First-principles data

When MoCl5 adsorbed on a full inhibitor layer of iodoethane (bound by EtI + H* → C2H5* + HI; 4.5 per nm²) on amorphous Al₂O₃ with 7.2 OH/nm² (1.11 nm² surface unit cell) is calculated with HSE06-D3(BJ)//r2SCAN+rVV10 (remark: not checked against measurements; one patch of a glass that a learned potential made; the slab has a lower form), the adsorption energy for molecular (undissociated) adsorption, negative if favorable is -1.29 eV.